Computed values

rev-vdW-DF2 predicts that the band of the O-H stretch of OH bonded to three Mo (one mode per cell) at the reacting site after the step H2O → OH* + H* (H2O dissociates at a bond to H) on O/Mo(110) (2×1), 0.5 ML in threefold hollow sites (supercell cross-section 1.1 nm²) (remark: not checked against measurements; the product may have lower forms) has an infrared intensity per cell for polarization perpendicular to the surface of 32 km/mol.
rev-vdW-DF2 gives the band of the umbrella of CH3 bonded to Si (3 modes per cell) at the reacting site after the step O-H* + SiMe3(NMe2) → O-SiMe3* + HNMe2 on amorphous InGaZnO4 with 6.9 OH per nm² (1.2 nm² cell) (remark: not checked against measurements; one small patch, and a learned potential made the glass; the product may have lower forms) an infrared intensity per cell for polarization perpendicular to the surface of 23 km/mol.
r2SCAN+rVV10 gives the band of the Hf-O stretch of OH bonded to two Hf (mixed with the bend of OH bonded to two Hf; antisymmetric Hf-O stretch of O bonded to four Hf; the higher in wavenumber of 2 such; one mode per cell) at the reacting site after the step O-HfCl3* + H2O → O-HfCl2(OH)* + HCl (earlier: HfCl4 binds at O-H and loses Cl as HCl) on hydroxylated m-HfO₂(-111) surface (OH coverage: 2.3 nm⁻² terminal, 2.3 nm⁻² bridging) (supercell cross-section 1.3 nm²) (remark: not checked against measurements; the product may have lower forms) an infrared intensity per cell for polarization perpendicular to the surface of 3.6 km/mol.
DFT-PBEsol gives the band of the bend of OH bonded to Si (the lower in wavenumber of 2 such; one mode per cell) at the reacting site before the step O-Ru(C5H5)* + H2O + H2O → O-Ru(OH)* + CpH + H2O (earlier: RuCp2 binds at O-H and loses Cp as CpH) on α-cristobalite SiO₂(101) slab bearing 4.9 single silanols (≡Si-OH) per square nanometer of surface (supercell cross-section 1.6 nm²) (remark: not checked against measurements; rough, from few k-points) an absolute IR intensity A per cell (E ∥ surface, both directions summed) of 100 km/mol.
DFT-PBEsol gives the band of the bend of SiH bonded to Ge and two Si (2 modes per cell) beside the reacting site before the step AsH3(g) → AsH2* + H* (at two bonded surface atoms (bare Ge and bare Ge)) on otherwise H-covered Si(110) (1.3 nm² cell) (remark: not checked against measurements; rough, from few k-points) an absolute IR intensity A per cell (E ∥ surface, both directions summed) of 450 km/mol.
rev-vdW-DF2 predicts that the band of the antisymmetric C-H stretch of CH3 bonded to O (2 modes per cell) at the reacting site before the step OMe* + H* → MeOH (earlier: MeOH dissociates at a bond to H) on bare Ru(0001) (1.0 nm² cell) (remark: not checked against measurements) has an infrared intensity per cell for polarization perpendicular to the surface of 0.0 km/mol.
rev-vdW-DF2 predicts that the band of the antisymmetric Si-N stretch of NH bonded to two Si (mixed with the Si-O stretch of OH bonded to Si; one mode per cell) at the reacting site before the step O-H* + HfCl4 → O-HfCl3* + HCl on (0001) surface of β-Si₃N₄ bearing 6.0 OH and 6.0 NH per square nanometer (supercell cross-section 1.5 nm²) (remark: not checked against measurements) has an infrared intensity per cell for polarization perpendicular to the surface of 18 km/mol.
r2SCAN+rVV10 predicts that the band of the Si-B stretch of BH2 bonded to Si (one mode per cell) at the reacting site after the step BH3(g) → BH2* + H* (at the two atoms of one dimer (bare Si and bare Si)) on clean (001) surface of Si₀.₂₅Ge₀.₇₅, 2×1-reconstructed (supercell cross-section 2.5 nm²) (remark: not checked against measurements; the product may have lower forms) has an infrared intensity per cell for polarization perpendicular to the surface of 0.8 km/mol.